Calculated properties

According to r²SCAN+rVV10, Y$_{3}$Ge$_{5}$ (001) with a Pt (100) overlayer has an interfacial work of separation of 5.00 J m⁻², a shortest interatomic distance across the interface of 2.43 Å and a ΔΦ (film relative to the substrate) of 1.36 eV. According to r²SCAN+rVV10, ScAlN$_{2}$ (010) [wurtzite (10-10)] with a ZrNi$_{3}$ (10$\bar{1}$1) overlayer (remark: this method failed a lab check: work of separation) has an interfacial work of separation of 2.96 J m⁻². At the r²SCAN+rVV10 level, t-ZrO$_{2}$ (001) with a FeNi$_{3}$ (100) overlayer (remark: this method failed a lab check: work of separation) shows an interfacial work of separation of 1.93 J m⁻². According to r²SCAN, ZrMoP (space group P$\bar{6}$2m, hexagonal) has a density of 7.57 g/cm3, an E$_{hull}$ (compound itself excluded from the hull) of -35 meV per atom, a cohesive energy (E$_{coh}$) of 5.98 eV atom⁻¹ and a D(E$_{F}$) of 0.38 per eV per atom. According to r²SCAN+rVV10, SrY$_{2}$O$_{4}$ (001) with a Ta (100) overlayer has a shortest interatomic distance across the interface of 2.01 Å and an interface dipole of 1.97 eV. According to r²SCAN, harmonic, L10 CuAu (space group P4/mmm) has a lowest zone-center optical phonon frequency from r2SCAN (imaginary modes shown as negative) of 149 1/cm, a maximum Γ-point phonon frequency ω$_{max}$ (r²SCAN, no non-analytic term correction) of 193 1/cm, a lowest phonon frequency at cell-doubling wave vectors from r2SCAN (negative values denote imaginary modes) of -18 1/cm, a most negative vibrational frequency with the r2SCAN meta-GGA (0 if all frequencies are real) of -18 1/cm and a maximum phonon wavenumber at the r2SCAN level of 202 1/cm. At the r²SCAN+rVV10 level, Ba$_{6}$SbP$_{3}$ (space group P2$_{1}$/m, monoclinic) shows a theoretical E$_{gap}$ of 0.78 eV. At the r²SCAN+rVV10 with HSE06 band edges level, P21/m HfTe3(001) on R-3m CdCN2(01-12) (remark: this method failed a lab check: a barrier's change between two metals on one substrate) shows an n-type barrier height of 3.06 eV and a p-type barrier height of 0.535 eV.